{"formula": "orthorhombic ZrMg2O4", "sg": "Imma, orthorhombic", "xc": "r²SCAN+D3(BJ)", "static k value": 13}
{"formula": "rhombohedral Be2FrBO3F2", "sg": "R32, rhombohedral", "xc": "GGA-PBEsol", "static k value": 5}
{"formula": "Ca2As3PN8", "sg": "P1", "xc": "GGA-PBEsol", "static k value": 12}
{"formula": "cubic InRhTiMg", "sg": "F-43m, cubic", "xc": "LDA", "remark": "doubtful", "static k value": 41}
{"formula": "monoclinic Al2AgCuBr8", "sg": "C2, monoclinic", "xc": "r²SCAN+D4", "static k value": 5}
{"formula": "MgAl2O4", "sg": "Cmcm", "case": "+0.75% uniaxial strain along [100]", "xc": "GGA-PBEsol", "static k value": 15, "observed": "unstrained MgAl2O4 (Fd-3m): static permittivity = 8.2"}
{"formula": "tetragonal CuNa4RbO2Se", "sg": "P4/mmm, tetragonal", "case": "on the lattice of KNa4CuO2Se", "xc": "GGA-PBEsol", "static k value": 8}
{"formula": "orthorhombic In2AuAgTe4", "sg": "Fmm2, orthorhombic", "xc": "r²SCAN", "static k value": 10}
{"formula": "Rb2PdF6", "sg": "P-3m1", "xc": "r²SCAN", "static k value": 6}
{"formula": "triclinic InAgBr2I2", "sg": "P1, triclinic", "xc": "r²SCAN", "static k value": 6}
{"formula": "SrAl4O7", "sg": "C2/c", "case": "+1% biaxial strain in the (001) plane", "xc": "GGA-PBEsol", "static k value": 9}
{"formula": "K2InBiIBr5", "sg": "P1", "xc": "GGA-PBEsol", "static k value": 15}
{"formula": "tetragonal Ga5PAs4", "sg": "I-4, tetragonal", "xc": "GGA-PBEsol", "remark": "doubtful", "static k value": 15}
{"formula": "tetragonal Al2CuAgTe4", "sg": "I-42m, tetragonal", "xc": "GGA-PBEsol", "remark": "doubtful", "static k value": 12}
{"formula": "monoclinic IrAlLi2O4", "sg": "P2/m, monoclinic", "case": "-2% biaxial strain in the (100) plane", "xc": "GGA-PBEsol", "static k value": 15}
{"formula": "monoclinic V2CdZnCu2O8", "sg": "C2/m, monoclinic", "xc": "r²SCAN+D3(BJ)-ATM", "remark": "doubtful", "static k value": 16}